1. HfZrO4 (Pc), Pt on Hf's site, net spin 0 μB at charge 0 and 1 μB at charge -1: HSE06 (remark: the host also self-traps holes; such values missed their lab check) emission linewidth at 0 K for hole capture by the -1 charge state 0.48 eV
2. electron-induced heterolytic dissociation Ru(CO)$_3$(PH$_3$) → Ru(CO)$_2$(PH$_3$)⁻ + CO⁺ in the gas phase: PBE0-D3(BJ)//ωB97X-D3(BJ) (remark: not checked against measurements) thermochemical threshold at 0 K 14.63 eV
3. monoclinic HfO$_2$, pair made of N substituting for O and In substituting for Hf ($\mathrm{N_{O}}$–$\mathrm{In_{Hf}}$), charge +4, at a 3-fold site of O, C1 symmetry, atom: the defect's N, with 2 O and 2 Hf as neighbours: r²SCAN (remark: the structure may be metastable in r2SCAN) largest eigenvalue of the on-site force-constant matrix (all other atoms held fixed) 57.2 eV/Å², on-site force constant along the intermediate principal axis (all other atoms fixed) 47.8 eV/Å², on-site force constant along the softest direction (all other atoms fixed) 11.0 eV/Å²
4. dissociation of adsorbed O$_2$ into 2 O adatoms on Ru(0001) at a Cp coverage of 1.3 nm⁻², A = 1.59 nm²: harmonic transition-state theory on RPBE//rev-vdW-DF2 (remark: any barrier to entering the layer is left out) log10 of the reactive sticking probability at 300 °C, assuming no blocking by the layer 0.0
5. GaN(0001) with three NH$_2$ and one NH$_3$ per four surface Ga atoms (one adsorbate on each), band of the antisymmetric N-H stretch of weakly hydrogen-bonded NH2 bonded to Ga (the higher in wavenumber of 2 such; 3 modes per cell), simulation cell of 1.0 nm²: rev-vdW-DF2 (remark: not checked against measurements; the slab has an unscreened polarization field) per-cell infrared absorption intensity for light polarized normal to the surface 0.3 km/mol
6. aqueous oxidation of the Si-Si bond of Si(OSiH3)(SiH3)2-SiH3 (a cluster model of silicon under its native oxide) by H2O2, stepwise oxidative pathway, 1 M etchant, 3 added explicit waters: ωB97M-V/SMD//B3LYP-D4 (remark: this method missed its lab check) gas-phase electronic term ΔE‡_gas of the Gibbs energy of activation at 25 °C 56.3 kJ/mol, continuum solvation contribution to the Gibbs energy of activation at 25 °C -5.6 kJ/mol, ZPE part of the Gibbs barrier (25 °C) 0.7 kJ/mol, thermal enthalpy term ΔH‡_therm of the Gibbs energy of activation at 25 °C -4.1 kJ/mol, entropy term (-TΔS) of the free energy barrier at 25 °C 62.7 kJ/mol
7. low-density amorphous structure of InGaZnO$_4$ at 5.24 grams per cubic centimetre, O atom (bonded to 1 In and 2 Ga at 1.86 to 2.24 Å), non-defective cell, melt-quench realization 2: LAK on r2SCAN geometries (remark: such values missed their lab check; a learned potential made the glass) NQCC C_Q for ¹⁷O 3.78 MHz
8. amorphous In-Ga-Zn oxide (In:Ga:Zn = 5:1:6), Zn atom (with a share of the trapped electrons; neighbours O at 2.00, 2.24 and 2.26 Å; H at 1.67 Å; nearest metal Zn at 2.46 Å; 1.67 Å from the defect) at an O vacancy holding one H (charge -1; as H on metal; the missing O was bonded to 1 In and 3 Zn; nearest metals Zn at 1.6 Å, Zn at 1.8 Å, In at 2.0 Å, Zn at 2.2 Å and Zn at 3.1 Å): r²SCAN (remark: a learned potential made the glass; it may ionize in a larger cell; metals trap two of the electrons, and in HSE06 such forms are almost never as stable as charge +1) s-electron gain inside the atomic sphere vs. the same atom with no defect 0.07
9. gas-phase reaction In(dmap)3 + H2O → In(OH)(dmap)2 + Hdmap, dmap: 1-dimethylamino-2-propoxo: transition-state theory on PBE0-D3(BJ) (remark: not checked against measurements; the saddle lies below the separated products; the reactants first form a complex; the barrier from the reactants' complex may be much higher) lg(k′/s⁻¹) at 200 °C and 100 Pa coreactant partial pressure, pseudo-first-order 3.1, lg(k′/s⁻¹) at 300 °C and 100 Pa coreactant partial pressure, pseudo-first-order 2.8, lg(k′/s⁻¹) at 400 °C and 100 Pa coreactant partial pressure, pseudo-first-order 2.7
10. Si(100)-(2×1):F with F–Si–Si–F dimers, reacted pyridine (inserted into a surface Si-Si bond), surface concentration Γ = 0.85 nm⁻²: r2SCAN on r2SCAN+rVV10 geometries (remark: other products may be lower) change in vacuum level on adsorption (after minus before) -0.77 eV
11. Hf2Si (I4/mcm): r2SCAN + spin-orbit coupling + Boltzmann transport (remark: the same calculation in r2SCAN missed its lab check) electron mean free path λ along a at 295 K, from the ρλ product and the phonon-limited resistivity 9.35 nm, electron mean free path in the c direction at 295 K, as the ρλ product over the electron-phonon resistivity 8.55 nm, a-axis electron mean free path at 295 K (current-weighted average) 10.8 nm, electron mean free path along [001], weighted by contribution to the current, at 295 K 10.1 nm
12. H-passivated Si(001)-2×1, except at the reaction site, with a single subsurface Sn atom just below that site, reaction SiH2Cl2(g) → SiH2Cl* + Cl* (dissociative adsorption) at the two atoms of one dimer (bare Si and bare Si), surface supercell of 2.36 nm²: RPBE//r2SCAN+rVV10 (remark: r2SCAN+rVV10 missed its lab check on barriers) ΔE‡ (from the adsorbed state) 0.10 eV, E$_{TS}$ relative to separated reactants 0.21 eV, reverse barrier 1.81 eV, max(E$_j$ − E$_i$) over all states i and later states j of the reaction path 0.21 eV